Calculated properties

- aqueous cleavage of the Ge-Si bond of Ge(OH)2-Si on an edge of a ten-atom cage cut from silicon and capped with H, as on a (100) face, with Si elsewhere (a cluster model of SiGe) by F⁻, 3 additional explicit water molecules, 1 M etchant, associative mechanism: ωB97M-V/SMD//B3LYP-D4 (remark: this method missed its lab check; no saddle was found, so a constrained structure stands in for it) TS2 electronic energy (Ge-Si bond breaks, vs. free reactants) 30.8 kJ mol⁻¹
- Zr–N bond scission in Zr(OH)$_{3}$-NHZr(OH)$_{3}$ (oxidized Zr nitride surface cluster) by aqueous HF in the presence of H$_{3}$O⁺, 3 additional explicit water molecules, 1 M preassociated etchant, incoming ligand binds to the metal first: ωB97M-V/SMD//B3LYP-D4 (remark: this method missed its lab check; includes the metal's uptake of water; the metal may hold too few waters; forms with a further bridge, which can be much lower, were left out) E$_{elec}$ of transition state TS2 (Zr–N cleavage with 2-fold H transfer) relative to the sum of the isolated reactant energies -270.6 kJ mol⁻¹
- GeH(OH)$_{2}$-GeH$_{3}$ as a germanium cluster model, Ge-Ge bond oxidized by H$_{2}$O$_{2}$(aq) with HCl(aq), microsolvated by 3 additional waters, 1 M etchant with its components preassociated, oxidation via a stepwise route: ωB97M-V/SMD//B3LYP-D4 (remark: this method missed its lab check; probably too high, as this functional overestimates saddles with a long O-O bond) SCF energy of TS2 relative to the separated reactants, Ge-O bond making, Ge-Ge and O-O bond rupture with H transfer 86.5 kJ mol⁻¹